Calculated properties

- Sc₃Au₄Sn₄ (Immm, #71): r²SCAN perceptual lightness L* 79, CIELAB a* -1, color parameter b* 1, CIELAB chroma 2
- Sc6Pd5Ge (P2/m): r²SCAN perceptual lightness L* 68, CIELAB a* 11, color parameter b* 17, CIELAB chroma 20
- GdFe₄Al₈ (I4/mmm, #139): r²SCAN perceptual lightness L* 75, CIELAB a* 3, color parameter b* 1, CIELAB chroma 3
- Nb₄GaSb₂ (I4/mcm, #140): r²SCAN perceptual lightness L* 77, CIELAB a* 1, color parameter b* 1, CIELAB chroma 2
- Ca₃Pt₇Cu₂ (R3̄m, #166): r²SCAN perceptual lightness L* 82, CIELAB a* 0.00, color parameter b* 6, CIELAB chroma 6
- YMgSe₂ (R3m, #160): r²SCAN perceptual lightness L* 62, CIELAB a* -6, color parameter b* 11, CIELAB chroma 13
- AgZn₄Ga (C2/m, #12): r²SCAN perceptual lightness L* 91, CIELAB a* 0.00, color parameter b* 0.00, CIELAB chroma 1
- Li₂Ce₂Ge₃ (Cmcm, #63): r²SCAN perceptual lightness L* 74, CIELAB a* -1, color parameter b* 1, CIELAB chroma 1
- Pd₇AsP₂ (I4/mmm, #139): r²SCAN perceptual lightness L* 79, CIELAB a* 0.00, color parameter b* 7, CIELAB chroma 7
- PdCu₂Zn₄ (I4/mmm, #139): r²SCAN perceptual lightness L* 93, CIELAB a* -4, color parameter b* 20, CIELAB chroma 20
- BaCu4SnP2 (P4/mmm): r²SCAN perceptual lightness L* 71, CIELAB a* 1, color parameter b* 13, CIELAB chroma 13
- CaNi2P4 (I4/mmm): r²SCAN perceptual lightness L* 70, CIELAB a* -1, color parameter b* 4, CIELAB chroma 4